Calculated properties

When BaSc2B2O7 [Cmcm, #63] is calculated with hybrid DFT (HSE06), the calculated direct band gap is 6.644 eV. When RuO4 [C2/c] (+0.75% uniaxial strain along [100]) is calculated with r2SCAN+D3(BJ), the strong optical absorption onset E_onset at 10 μm⁻¹ is 2.809 eV, the power reflection coefficient at 589 nm is 23.09 %, the n at 589 nm is 2.850, the imaginary part of the refractive index at 589 nm is 0.000, the n at 193 nm is 1.762 and the imaginary part of the refractive index at 193 nm is 1.461. When Mn5Pt3 [P4/mmm, #123] is calculated with DFT (PBEsol) (remark: doubtful), the net magnetization is 1.31 μ_B/atom. We ran hybrid DFT (HSE06) on V7Ir [I4/mmm, #139] and found that its enthalpy of formation is -0.35 eV/atom. When YPd2Al3 [P6/mmm, #191] is calculated with r2SCAN-L, the average volume per atom is 17.5 Å3/atom. When TaW3Se8 [Pmm2, #25] is calculated with r2SCAN+D3(BJ), the DOS near E_F (about ±0.4 eV) is 0.258 states/eV per atom. When RuFeCoGa [F-43m, #216] is calculated with PBEsol+DMFT, the highest long-lived on-site d-electron moment in the paramagnetic (PM) phase is 2.619 μB and the max. d-shell μ_inst is 2.830 μB. We ran SevenNet-0 (machine-learned potential) on In2Ga5As5Sb2 [R3m, #160] (at 1 GPa) and found that its average volume per atom is 26.7 Å3/atom. When Ti4MoIr3 [I4/mmm] (on the lattice of Hf4MoIr3) is calculated with MS1, the DOS near E_F (about ±0.2 eV) is 0.540 states/eV per atom. We ran DFT (r2SCAN) on CaAg2GeO4 [I222, #23] (on the lattice of SrAg2GeO4) and found that its power reflection coefficient at 589 nm is 15.04 %, its n at 589 nm is 2.252, its imaginary part of the refractive index at 589 nm is 0.161, its n at 193 nm is 1.938 and its imaginary part of the refractive index at 193 nm is 0.864. When TlCu3Se2 [C2/m] is calculated with hybrid DFT (HSE06) (remark: doubtful: it includes the strain energy of another functional's geometry), the enthalpy of formation is -0.32 eV/atom. We ran vdW-DF2 on V4Al [Fmmm] (remark: doubtful: it includes the strain energy of another functional's geometry) and found that its enthalpy of formation is -0.06 eV/atom.